Simulation summary

r²SCAN predicts that Hf2AgZn2 (P4/mbm) has a density of states within about 0.4 eV of the Fermi level of 0.561 states/eV per atom.
r²SCAN gives Ca₆Si₅SnSr₆ (P6̄, No. 174) an energy of mixing from SrCaSn and SrCaSi in the P-62m structure of 5.960 meV/atom.